DFT results

Within PBEsol ΔSCF on r2SCAN+rVV10 geometries, a surface Ni atom (bonded to 4 Si, and to Cl of the adsorbate; 0.2 Å above the adsorbate-free surface's top heavy atom) beside intact adsorbed InCl3 on clean (010) face of orthorhombic NiSi (Pnma, shortest axis b) (adsorbed at an areal density of 0.89/nm²) (remark: its lab check passed, but had no case like this; the thin slab distorts; the surface is metastable, as it has a lower form; partly dissociated, with a bond stretched by over 18%; at best metastable, as a reacted form is lower) is found to have a Ni 2p3/2 core-level shift with respect to the substrate line of -0.79 eV.